DFT results

With r2SCAN, we obtain for the (112) surface of Mg8NbPd40Sb7 [I4/mmm] an electron work function of 4.45 eV.